Q: What does DFT (r2SCAN) give for W (bcc) sigma-5 (210)[001] symmetric tilt boundary containing Ru (solute on the W site 0.5 Å away from the interface plane, boundary area of 0.90 nm² per solute atom) (remark: this method missed its lab check)?
A: The segregation energy relative to a substitutional site in bulk W (negative = favorable segregation) is -1.43 eV.